Computed values

Crystal, Space group, Case, Method, Remark, Result
tetragonal ordered In0.25Al0.75P, "P-4m2, No. 115", "neutral vacancy on the indium sublattice, 64 atoms per supercell", TM, -, net spin moment of the cell 1 μB; largest spin moment on one atom 0.088 μB
orthorhombic Nb2Tl5S4Br9, "Immm, No. 71", "iodine on the bromine site (site 1 of 3), doped with 11.1% iodine", HSE06 hybrid DFT, -, calculated widest gap near the Fermi level 2.694 eV; calculated gap between filled and empty levels 2.694 eV
In3Al2N4As, Cm, -, r2SCAN meta-GGA, -, lattice constant a 6.098 Å; lattice constant b 3.520 Å; lattice constant c 14.72 Å
tetragonal Ti4IrRh, "P4/mmm, No. 123", "(101) surface plane, 5.8 Å thin film", optB88-vdW, -, work function 2.86 eV
orthorhombic ordered In0.25Al0.75As0.5Sb0.5, "Cmm2, No. 35", -, DFT (PBEsol), -, formation energy -0.20 eV per atom
tetragonal Al3B2As5, "I-4m2, No. 119", "germanium on the boron site, 1 in every 10 substituted", DFT (PBEsol), -, calculated widest gap near the Fermi level 0.289 eV; calculated gap between filled and empty levels 0.000 eV
Cu2SnS3, Imm2, "(010) surface, 5.7 Å film", HSEsol, -, calculated smallest direct gap 1.468 eV
TiTaSe4, C2/m, -, r2SCAN-L, doubtful: it includes the strain energy of another functional's geometry, formation energy -0.81 eV per atom
hexagonal MgTa3B8, "P6/mmm, No. 191", -, HSE12s+SOC, -, density of states within about 0.4 eV of the Fermi level 0.206 states/eV per atom
rhombohedral HfSn2S3Se3, "R3, No. 146", "neutral vacancy on the selenium sublattice, 36 atoms per supercell", HSE06+D3(BJ), -, calculated widest gap near the Fermi level 1.044 eV; calculated gap between filled and empty levels 0.000 eV
TiSi, Cmmm, "(100) surface, 12.6 Å film", DFT (PBEsol), -, surface energy 1.74 J/m²
trigonal HfZrC, "P3m1, No. 156", "(11-20) surface plane, 4.9 Å thin film", HSE06 hybrid DFT, -, density of states within about 0.2 eV of the Fermi level 0.511 states/eV per atom
tetragonal BaWO4, -, "iron on the tungsten site, 1 in every 4 substituted", vdW-DF2, doubtful: it includes the strain energy of another functional's geometry, substitution energy 6.01 eV
monoclinic Nb2CrMn3Ru6, "C2/m, No. 12", -, DFT (PBEsol), -, density 10.12 g/cm³; mean distance to the nearest neighbour 2.592 Å; lattice constant a 8.608 Å; lattice constant b 5.976 Å; lattice constant c 6.727 Å; β of the conventional cell 106.9 °
tetragonal La2InGe2, "P4/mbm, No. 127", -, MACE-MPA-0 (machine-learned potential), -, elastic constant C44 47.47 GPa; Poisson's ratio (Hill average) 0.279; longitudinal speed of sound in a polycrystal 3.914 km/s; transverse speed of sound in a polycrystal 2.168 km/s; elastic Debye temperature 241.5 K
orthorhombic SrAuAg, "Pnma, No. 62", "lanthanum on the strontium site, 1 in every 8 substituted", r2SCAN+SOC, doubtful: it includes the strain energy of another functional's geometry, substitution energy -0.11 eV
orthorhombic HfTi2VO8, "Immm, No. 71", -, HSE06 hybrid DFT, -, net magnetic moment 0.08 μB per atom
Zr5Si3N, P63/mcm, "Hf substituting for Zr (8-fold site), 1 in 20", r2SCAN meta-GGA, -, lattice constant a 7.918 Å; lattice constant c 5.603 Å; mean distance from the doped site to its 8 nearest neighbours 2.776 Å; change in volume per atom -0.241 %
Rb2NbF6, P-3m1, "O substituting for F, 5.56% O", rev-vdW-DF2, "doubtful: the cells may differ in a second way, such as a distortion that only some of them made, so their differences needn't come from the stated change", density of states within about 0.4 eV of the Fermi level 0.074 states/eV per atom
rhombohedral Mg2PbMnO6, "R3, No. 146", "indium on the magnesium site (site 1 of 2), 1 in every 8 substituted", r2SCAN+rVV10, "doubtful: the moment doesn't fit the electron count, so bands are partly filled on this k-mesh", calculated widest gap near the Fermi level 1.616 eV; calculated gap between filled and empty levels 0.000 eV
tetragonal Ru2PtAl3, "P4/mmm, No. 123", "(101) surface plane, 5.7 Å thin film", r2SCAN meta-GGA, -, surface energy 2.58 J/m²
orthorhombic Li2SnO3, "Cmc2_1, No. 36", "(100) surface plane, 5.0 Å thin film", r2SCAN+rVV10, -, ionization potential 6.54 eV
monoclinic Sc2Mn2Ga2C, "C2/m, No. 12", "(010) surface plane, 4.9 Å thin film", PBEsol+DMFT, -, largest lasting moment of a d shell in the paramagnet 3.368 μB; largest instantaneous moment of a d shell 3.558 μB
monoclinic Sr6S5Se, "C2/m, No. 12", "(010) surface plane, 12.7 Å thin film", v2-sregTM, -, ionization potential 4.19 eV
monoclinic BSF, "P2_1/m, No. 11", "neutral vacancy on the boron sublattice, 24 atoms per supercell", DD-r2SCANH, "doubtful: a hybrid seldom loses a moment, so this one has probably kept a false state from its start", calculated widest gap near the Fermi level 3.548 eV; calculated gap between filled and empty levels 0.000 eV; net spin moment of the cell 0.000 μB; largest spin moment on one atom 0.000 μB
monoclinic VTaO4, "C2/m, No. 12", -, mBEEF, -, largest spin moment on one atom 1.905 μB
SrSnO2, Pmmn, -, MS0, -, volume 21.4 Å³ per atom
hexagonal close-packed Ba, -, "(0001) surface plane, 14.2 Å thin film", DFT-LDA, -, density of states within about 0.2 eV of the Fermi level 1.704 states/eV per atom
tetragonal La2PdGa10, "I4/mmm, No. 139", "(101) surface plane, 12.9 Å thin film", r2SCAN meta-GGA, -, surface energy 0.91 J/m²
PbCdZn2Se4, I-4, "Li substituting for Pb, 1 in 4", HSE06 hybrid DFT, -, calculated widest gap near the Fermi level 1.479 eV; calculated gap between filled and empty levels 0.000 eV
RuCuAl2, Fm-3m, "(110) surface, 6.3 Å film", vdW-DF-C09, -, work function 4.68 eV
monoclinic CsNaCuP, "P2_1/m, No. 11", -, WC, -, volume 27.2 Å³ per atom